Computed values

the aqueous equilibrium [TiF(OH)(H2O)4]²⁺ + HF ⇌ [TiF2(H2O)4]²⁺ + H2O
functional: r2SCAN-D4/SMD//B3LYP-D4 with no outer waters
remark: not checked against measurements, and ωB97M-V/SMD's mean absolute error on binding constants is 8.1 log units
log10 of the equilibrium constant at 25 °C: 2.7

the aqueous equilibrium [TiCl(OH)(H2O)4]²⁺ + Cl⁻ + H⁺ ⇌ [TiCl2(H2O)4]²⁺ + H2O
functional: r2SCAN-D4/SMD//B3LYP-D4 with 12 explicit outer waters
remark: not checked against measurements, and ωB97M-V/SMD's mean absolute error on binding constants is 1.8 log units
log10 of the equilibrium constant at 25 °C: -12.4